Simulation summary

Q: What does GGA-PBEsol give for TaWO4 [Cmmm]?
A: The ρ_calc is 10.45 g cm⁻³, the mean NN distance is 1.993 Å, the cell length a is 7.008 Å, the b-axis length is 7.044 Å, the c lattice constant is 2.762 Å and the average of the 6 shortest interatomic distances from the W site is 2.020 Å.